Q: What does DFT (PBE) give for SnGeSi6 [P-42m] (+0.75% uniaxial strain along [110])?
A: The atomic volume is 22.6 Å3/atom.

Task: estimate the TPSS result for scandium lead niobium oxide (ScPb2NbO6) [Pmm2, No. 25] (uniaxially strained by +0.8% along [010]).
Answer: atomic volume 14.0 Å3/atom